DFT results

Cu interstitial in a-SiO2, E_F halfway between the valence and conduction band edges
functional: DD-PBE0 on r2SCAN geometries
remark: not checked against measurements; a learned potential made the glass
charge state with the lowest formation energy: 1 e

gas-phase reaction HMe-amd → CH3NHC(CH3)N + CH3, HMe-amd: N,N'-dimethylacetamidine
functional: a collision-limit estimate on CCSD(T)//PBE0-D3(BJ) with Lindemann falloff
remark: not checked against measurements
log10 of the upper-bound first-order rate constant (s⁻¹) at 300 °C under 100 Pa of N2: -9.9

InClF2···Al(CH3)2F product complex formed by gas-phase ligand exchange between InF3 and Al(CH3)2Cl, spin singlet
functional: PW6B95-D3(BJ)//ωB97X-D3(BJ)
remark: not checked against measurements
298 K enthalpy referenced to the isolated reactants: -272.0 kJ/mol

gaseous PhOMe⁺, doublet, cation of: anisole
functional: ωB97X-D3(BJ)
shortest C–H bond distance: 1.091 Å
largest carbon–hydrogen bond length: 1.099 Å
shortest C–O bond distance: 1.299 Å
largest carbon–oxygen bond length: 1.452 Å
shortest C–C bond length: 1.371 Å
longest C–C bond distance: 1.444 Å

a free-standing (101) film of 8 cation layers cut from polar orthorhombic (Pca21) HfO2, polar axis c, with 5 H2O taken up on each face per 36 Å² cell
functional: r2SCAN+rVV10
remark: not checked against measurements; includes the effect of the field from its faces' net charge; it may have no barrier to the lower form; only metastable
excess stress per surface in the direction of the 5.01 Å cell edge (positive values tensile): -2.02 N/m
excess stress per surface transverse to the 5.01 Å cell edge (positive values tensile): -1.09 N/m
absolute in-plane excess shear stress per surface parallel to the 5.01 Å cell edge: 0.62 N/m

monoclinic ZrO2, Hg_Zr, μ_tot(q = -3) = 1 μB, μ_tot(q = -4) = 0 μB
functional: HISS
remark: one charge is never the lowest (negative U); it has rearranged away from the named sites; such barriers missed their lab check, and real ones can be far lower
classical electron-capture energy barrier from the crossing of the configuration-coordinate curves, initial charge -3: 0.00 eV
Marcus activation energy for electron capture by the defect in charge state -3: 0.00 eV

amorphous Al2O3 film on amorphous InGa3Zn2O8, O atom (bonded to 3 Al at 1.75 to 1.96 Å; 2.3 Å from the defect's centre; 5.4 Å into the amorphous Al2O3 from the interface) at an O vacancy (charge +2; 5.2 Å into the amorphous Al2O3 from the interface) in a stack
functional: PBEsol ΔSCF on HSE06 geometries
remark: atoms' shifts narrowly missed their lab check; one small model of the interface; includes this model's interface dipole
O 1s core-electron binding energy shift (ΔCEBE), zeroed at the interior average of the amorphous InGa3Zn2O8 film without the defect: 1.01 eV
O 1s initial-state shift with respect to the average binding energy in the interior of the amorphous InGa3Zn2O8 without the defect: -0.06 eV
final-state contribution to the O 1s core-level shift relative to the mean line inside defect-free amorphous InGa3Zn2O8: 1.07 eV

HfCp2Cl2 adsorbed on hydroxylated α-Al2O3(0001), with 15.3 bridging OH per nm², molecular adsorbate, areal density 0.73 nm⁻²
functional: rev-vdW-DF2//r2SCAN+rVV10
remark: not checked against measurements
binding energy to the surface (negative if bound): -0.86 eV

quartz (SiO2) in P3221, No. 154, V_O, μ_tot(q = 0) = 0 μB, μ_tot(q = -1) = 1 μB
functional: r2SCAN meta-GGA
remark: the same atoms are lower as another defect; one charge would lose its carrier to a band; such energies were too low in their lab check
optical ionization energy (vertical) for electron detrapping from charge -1: 1.72 eV
vertical optical emission energy, defect to valence band, charge -1 before capture: 4.89 eV

gas-phase dissociative electron attachment e⁻ + Ti(NH2)2(NMe2) → Ti(NH2)(NMe2)⁻ + NH2
functional: B2GP-PLYP-D3(BJ)//ωB97X-D3(BJ)
remark: not checked against measurements; spin-contaminated
thermodynamic threshold (T = 0 K): 3.89 eV

bimolecular abstraction CuCl + CH3 → Cu + CH3Cl in the gas phase
functional: transition-state theory with Eckart tunneling on PW6B95-D3(BJ)//ωB97X-D3(BJ)
remark: not checked against measurements; the pair may be trapped as a complex
log10 k_HPL at 100 °C (k in cm³/molecule/s): -16.5
log10 k_HPL at 200 °C (k in cm³/molecule/s): -15.7
log10 k_HPL at 300 °C (k in cm³/molecule/s): -15.2
log10 k_HPL at 400 °C (k in cm³/molecule/s): -14.8

amorphous In-Ga-Zn-O (In:Ga:Zn = 2:2:1), Ga atom (bonded to 5 O; 3.86 Å from the defect) at interstitial H (charge -1; as H on metal; nearest metals In at 1.7 Å, In at 3.1 Å, In at 3.2 Å, Ga at 3.4 Å and Ga at 3.5 Å)
functional: r2SCAN meta-GGA
remark: not checked against measurements; a learned potential made the glass; usually not the lowest form at this charge; includes a lasting rearrangement of the glass; without the cell's charged background, about 0.2 eV higher per unit of positive charge; with the core hole its sign may differ
initial-state chemical shift of the Ga 1s binding energy from its mean in the defect-free film: -0.02 eV
defect-induced initial-state shift in the Ga 1s binding energy of the same atom: 0.04 eV

a free-standing (010) film of 6 cation layers cut from polar orthorhombic (Pca21) Hf0.5Zr0.5O2, polar axis c, Hf and Zr in alternate planes, with 1 × (O added as a peroxide) on each face per 27 Å² cell
functional: one-shot HSE06 on r2SCAN+rVV10 orbitals and geometries
remark: not checked against measurements; the k-mesh can miss a band edge
electron affinity (E_vac − bulk E_C), higher-E_vac face: 2.73 eV
electron affinity (EA) based on the bulk conduction band edge, on the side where the vacuum level is lower: 2.62 eV

gas-phase dissociative electron attachment e⁻ + VO(OiPr)2 → V(OiPr)2⁻ + O
functional: PBE0-D3(BJ)//ωB97X-D3(BJ)
remark: not checked against measurements
thermodynamic threshold (T = 0 K): 5.56 eV

electron-impact cracking of CHF2CF2CHF2 gas to CHF2CF2CF2⁺ + H + 2e⁻, parent molecule: 1,1,2,2,3,3-hexafluoropropane
functional: PBE0-D3(BJ)//ωB97X-D3(BJ)
thermodynamic threshold (T = 0 K): 13.07 eV

single Rh atom on a suspended 1T-PtSe2 monolayer containing a single Pt vacancy
functional: HSE06+rVV10 on r2SCAN+rVV10 geometries
remark: not checked against measurements; may not be converged; a trap on the path costs more to leave; from below, a trap on the path costs more to leave; leaving the opening costs more; this method shows no barrier at that structure
out-of-plane diffusion barrier across the sheet from the top side, from the landing site: -0.06 eV